Calculated properties

Task: estimate the DFT-r2SCAN result for Ag$_2$C$_2$O$_6$Rb in P-1.
Answer: average partial charge on rubidium by Bader partitioning 0.90 e, average partial charge on silver by Bader partitioning 0.84 e, average partial charge on carbon by Bader partitioning 2.36 e and average partial charge on oxygen by Bader partitioning -1.22 e

Task: estimate the r2SCAN+rVV10 result for La$_2$NSn in Cccm.
Answer: d$_{NN}$(La–N) 2.34 angstrom and d$_{NN}$(La–Sn) 3.26 angstrom

Task: estimate the DFT-r2SCAN result for HfMg$_2$O$_4$ in C2/m.
Answer: ΔE(VB1–VB2) 0.28 eV

Task: estimate the DFT-r2SCAN result for AlNi$_2$Zr$_5$ in I4/mmm.
Answer: E$_{form}$ -0.28 eV per atom

Q: What does DFT-r2SCAN give for CuGa$_2$Rh in Cmme?
A: The average partial charge on rhodium by Bader partitioning is -0.75 e, the average partial charge on copper by Bader partitioning is -0.10 e and the average partial charge on gallium by Bader partitioning is 0.42 e.

Q: What does r2SCAN shifted to the HSE06 gap give for CaF$_6$Pd in R-3m?
A: The photon energy at which the direct absorption coefficient reaches 1 μm⁻¹ is 4.48 eV, the calculated absorption threshold measured from the band-gap energy is 0.33 eV, the photon energy at which the direct absorption coefficient reaches 10 μm⁻¹ is 5.75 eV, the 589 nm absorption coefficient due to k-conserving transitions is 0.00 per μm and the ideal PCE at 0.5 μm absorber thickness (direct transitions only) is 0.0 %.

Q: What does DFT-r2SCAN give for Ca$_3$Ir$_2$Zn$_9$ in Immm?
A: The E$_{form}$ is -0.34 eV per atom.

Q: What does DFT-r2SCAN give for ZrFeRu2C in P4/mmm?
A: The volume is 13.0 Å3/atom.

Task: estimate the DFT-r2SCAN result for MgNbPd$_2$ in P4/mmm.
Answer: average partial charge on magnesium by Bader partitioning 1.56 e, average partial charge on niobium by Bader partitioning 1.00 e and average partial charge on palladium by Bader partitioning -1.28 e

Q: What does DFT-r2SCAN give for Fe$_4$RhZr$_5$ in P4/mmm?
A: The E$_{form}$ is -0.20 eV per atom.

Task: estimate the DFT-HSE06 result for Ag$_2$Cl$_9$Cs$_3$Hg in P-3m1.
Answer: calculated band gap with SOC 0.00 eV

Task: estimate the DFT-HSE06 result for FeN$_2$Se$_2$ in C2/m.
Answer: calculated E$_g$ 0.00 eV

Task: estimate the DFT-r2SCAN result for Ca$_3$N$_3$Os in P6$_3$/m.
Answer: total DOS at the Fermi energy calculated with SOC 0.34 per eV per atom and cohesive energy with SOC 4.87 eV per atom

Q: What does r2SCAN+rVV10 give for NaPu2Br6 in #146?
A: The Pu spin moment magnitude (with SOC) is 5.01 μB and the total spin magnetic moment with spin-orbit coupling is 10.74 μB per formula unit.

Q: What does DFT-r2SCAN give for BiTi$_6$Zn in P-6m2?
A: The width of the photon-energy range with hyperbolic dispersion is 0.00 eV and the absorptive part ε$_2$ of the interband dielectric function averaged from 800 to 2500 nm is 46.

Q: What does DFT-r2SCAN give for ScPd8Sb2 in C2/m?
A: The EFG V$_{zz}$ (Sc) is -1.38 ×10²¹ V/m², the quadrupole asymmetry parameter for scandium is 0.63, the magnitude of C$_Q$(Sc) is 7.36 MHz, the highest pure quadrupole resonance frequency of scandium is 1.51 MHz, the EFG V$_{zz}$ (Sb) is -8.65 ×10²¹ V/m² and the quadrupole asymmetry parameter for antimony is 0.48.